Computed values

r2SCAN gives C₃Nb₂Ti [P3̄m1] (spin-orbit: if heavy) a r2SCAN resistivity of a square wire of width 8 nm at 300 K, including any spin-orbit correction of 34.3 micro-ohm cm.

r2SCAN gives the (011) face of Mo₅O₈Sr [P2₁/c] an ionisation energy of 3.3 eV.

r2SCAN+rVV10 gives BiGeTe₃ [R3m] a net spin moment of 0.0 μB/atom.

r2SCAN predicts that the (102) face of PScV [Pnma] has a surface energy σ of 1.9 J m⁻².